PBEsol on HSE06 geometries gives the model's only O atom bonded to one Ga, one Hf and one In in the amorphous InGa3Zn2O8 in a stack of amorphous HfO2 on an amorphous InGa3Zn2O8 substrate (remark: atoms' shifts narrowly missed their lab check; one small model of the interface) an initial-state O 1s binding-energy shift (relative to the mean line inside the amorphous InGa3Zn2O8) of -0.83 eV.
ωB97M-V//r²SCAN+rVV10 gives the reaction O-H* + AlMe2(OiPr) → O-AlMe2* + iPrOH (AlMe2(OiPr) = isopropoxodimethylaluminium) at a full inhibitor layer of bis(dimethylamino)dimethylsilane (bound by SiMe2(NMe2)2 + H* → SiC4H12N* + C2H7N; 1.8 per nm²), less one molecule per cell, on a-Al2O3 with a surface OH coverage of 7.2 per nm² (simulation cell cross-section 1.11 nm²) (remark: not checked against measurements; one patch of a glass that a learned potential made; the slab has a lower form) a transition-state energy (relative to the separated reactants) of -1.57 eV, an activation barrier (from the adsorbed state) of 0.99 eV, a shift of the transition-state energy by the inhibitor (inhibited less uninhibited surface, each at its best site) of 0.75 eV, a reaction energy (from the separated reactants to the adsorbed products) of -2.14 eV and a reaction energy (from the separated reactants to the separated products) of -1.12 eV.
r²SCAN predicts that Hf-site Rh in monoclinic hafnium oxide (net magnetization 1 μB (q = -2), 0 μB (q = -3), metastable geometry for q = -3) (remark: a lower electronic state was found; the host also self-traps holes; such energies were too low in their lab check) has a vertical emission energy if radiative (hole capture at charge -3) of 1.96 eV.
HSE06 predicts that polar orthorhombic Hf0.5Zr0.5O2 whose cation sites are 6.25% Al and 3.12% Ge, with 1.56% of the O sites vacant to compensate (relaxed lattice parameters and positions (zero stress), one Zr15Hf14Al2GeO63 SQS, no configurational averaging) (remark: not checked against measurements; the polar phase is strongly distorted; uncertain, as one strain is very soft) has a Hill bulk modulus of 183 GPa and a Hill shear modulus of 80 GPa.